First-principles data

1. Mg14GaSn in #187, neutral Mg vacancy defect (Vac_Mg) (next to 1 Ga, 10 Mg and 1 Sn), 32-atom cell, from the pure elements: BLYP (remark: doubtful: it includes the strain energy of another functional's geometry) E_form 0.23 eV